r2SCAN gives an In atom (bonded to 6 O; 3.03 Å from the defect) at interstitial H (charge +1; as a hydroxyl; nearest metals Zn at 2.2 Å, Ga at 2.5 Å, Ga at 2.8 Å, Zn at 2.8 Å and In at 3.0 Å) in amorphous indium gallium zinc oxide with an atomic ratio of In:Ga:Zn = 3:1:2 (remark: such values missed their lab check, which had only other elements; a learned potential made the glass) a ¹¹⁵In NMR quadrupolar coupling parameter C_Q of -287 MHz and a η (EFG) of 0.87.
r2SCAN with semicore states gives an In atom (bonded to 6 O at 2.09 to 2.31 Å) in amorphous indium gallium zinc oxide with an atomic ratio of In:Ga:Zn = 3:1:1 (defect-free, quenched sample 4) (remark: such values missed their lab check, which had only other elements; a learned potential made the glass; the sign means little, as η is near 1) a ¹¹⁵In NMR quadrupolar coupling parameter C_Q of 202 MHz.
HSE06 on r2SCAN geometries predicts that an In atom (bonded to 5 O; 3.97 Å from the defect) at interstitial H (charge -1; as H on metal; nearest metals In at 1.9 Å, In at 2.0 Å, In at 2.8 Å, In at 2.8 Å and In at 3.3 Å) in am-In2O3 (remark: such values missed their lab check, which had only other elements; a learned potential made the glass; usually not the lowest form at this charge) has a ¹¹⁵In NMR quadrupolar coupling parameter C_Q of 189 MHz.
LAK on r2SCAN geometries gives an In atom (bonded to 5 O; 3.92 Å from the defect) at an O vacancy holding one H (charge +1; as H on metal; the missing O was bonded to 2 In, 1 Ga and 1 Zn; nearest metals In at 2.1 Å, Zn at 2.2 Å, Ga at 2.2 Å, In at 2.8 Å and Ga at 3.3 Å) in a-InGaZnO4 obtained at a quenching rate of 3 K ps⁻¹ (remark: such values missed their lab check, which had only other elements; a learned potential made the glass; includes a lasting rearrangement of the glass) a ¹¹⁵In NMR quadrupolar coupling parameter C_Q of 141 MHz.
HSE06 on r2SCAN geometries gives an In atom (bonded to 5 O; to 6 O without the defect; 2.29 Å from the defect) at an O vacancy holding one H (charge -1; as H on metal; the missing O was bonded to 3 In and 1 Ga; nearest metals Ga at 1.6 Å, In at 1.7 Å, In at 2.3 Å, In at 2.5 Å and Ga at 3.7 Å) in amorphous indium gallium zinc oxide with an atomic ratio of In:Ga:Zn = 3:2:1 (remark: such values missed their lab check, which had only other elements; a learned potential made the glass; it may ionize in a larger cell; metals trap two of the electrons, and in HSE06 such forms are almost never as stable as charge +1) a ¹¹⁵In NMR quadrupolar coupling parameter C_Q of -224 MHz.
r2SCAN gives an In atom (bonded to 6 O at 2.11 to 2.27 Å) in amorphous indium gallium zinc oxide with an atomic ratio of In:Ga:Zn = 1:1:2 (defect-free, quenched sample 4) (remark: such values missed their lab check, which had only other elements; a learned potential made the glass) a ¹¹⁵In NMR quadrupolar coupling parameter C_Q of -171 MHz and a η (EFG) of 0.75.
LAK on r2SCAN geometries gives an In atom (bonded to 7 O; to 6 O without the defect; 3.90 Å from the defect) at an O vacancy holding one H (charge -1; as H on metal; the missing O was bonded to 3 In; nearest metals In at 2.1 Å, In at 2.2 Å, In at 2.4 Å, Ga at 2.9 Å and In at 3.5 Å) in amorphous In-Ga-Zn oxide (In:Ga:Zn = 10:1:1) (remark: such values missed their lab check, which had only other elements; a learned potential made the glass; it may ionize in a larger cell; metals trap two of the electrons, and in HSE06 such forms are almost never as stable as charge +1; includes a lasting rearrangement of the glass) a ¹¹⁵In NMR quadrupolar coupling parameter C_Q of 135 MHz.
LAK on r2SCAN geometries gives an In atom (with a share of the trapped electrons; neighbours O at 2.16, 2.22, 2.25, 2.27 and 2.61 Å; nearest metal In at 2.73 Å; 5.83 Å from the defect) at an O vacancy holding one H (charge -1; as H on metal; the missing O was bonded to 3 In and 1 Zn; nearest metals Zn at 1.6 Å, In at 2.1 Å, In at 2.2 Å, In at 3.6 Å and In at 3.7 Å) in amorphous indium gallium zinc oxide with an atomic ratio of In:Ga:Zn = 4:1:1 (remark: such values missed their lab check, which had only other elements; a learned potential made the glass; it may ionize in a larger cell; metals trap two of the electrons, and in HSE06 such forms are almost never as stable as charge +1; includes a lasting rearrangement of the glass) a ¹¹⁵In NMR quadrupolar coupling parameter C_Q of -259 MHz and a η (EFG) of 0.75.